Simulation summary

Within PBE, Co5Cu (P-6m2) is found to have a net moment of 1.33 μB per atom.

A sheet of ScSbS3 was studied in PBEsol, where its mean distance to the nearest neighbour equals 2.585 Å, its height between the outermost atoms equals 6.133 Å, its lattice constant a equals 3.778 Å and its mean distance from the S site to its first shell of neighbours equals 2.675 Å.

Within r2SCAN, Pb3C2Ge (P3m1, no. 156) (at a pressure of 6 GPa) is found to have a computed band gap of 0.00 eV.

In3PAsSb (P3m1) was studied in PBEsol, where its lowest optical phonon at the zone centre (negative if imaginary) equals 30.27 cm⁻¹.